Q: What does rev-vdW-DF2 give for the reaction SiH2I2* → SiHI2* + H* on Si-terminated PtSi(011) (axes b < a < c) precovered with 5.1 F per nm² (1.58 nm² cell)?
A: The breaking Si-H bond distance at the TS is 1.85 Å, the absolute value of the transition-state imaginary frequency, frozen slab is 167 cm^-1, the net adsorbate charge at the transition state from Bader analysis is 0.33 e and the ZPE correction to E_a,fwd is -0.06 eV.

Q: What does rev-vdW-DF2 give for hydrogen loss from adsorbed SiH3CH3 (SiH3CH3* → SiH2CH3* + H*) on the Si-terminated C54-TiSi2(111) slab carrying 1.7 preadsorbed C6H6/nm² (slab cell with a surface area of 1.82 nm²)?
A: The breaking Si-H bond distance at the TS is 1.62 Å, the absolute value of the transition-state imaginary frequency, frozen slab is 29 cm^-1, the net adsorbate charge at the transition state from Bader analysis is -0.19 e and the ZPE correction to E_a,fwd is 0.03 eV.

Task: estimate the rev-vdW-DF2 result for the reaction SiH4* + Br* → SiH3* + HBr* on Si-terminated tetragonal MoSi2(112) precovered with 6.5 Br per nm² (slab cell with a surface area of 1.24 nm²) (remark: the layer has a lower arrangement that the search missed; the surface itself rearranges; the layer rearranges into a higher form than its reference, and a lower one may exist).
Answer: breaking Si-H bond distance at the TS 1.74 Å, H–Br distance in the transition state, forming bond 1.81 Å, absolute value of the transition-state imaginary frequency, frozen slab 558 cm^-1, net adsorbate charge at the transition state from Bader analysis -0.25 e and ZPE correction to E_a,fwd -0.09 eV